Computed values

Within PBEsol, half-Heusler NbRuSb in F-43m is found to have a Voigt–Reuss–Hill shear modulus of 71.01 GPa, a VRH-averaged elastic modulus E of 189.0 GPa, an elastic stiffness coefficient c$_{11}$ of 282.3 GPa, an elastic stiffness coefficient c$_{12}$ of 138.0 GPa and an elastic stiffness coefficient c$_{44}$ of 70.25 GPa.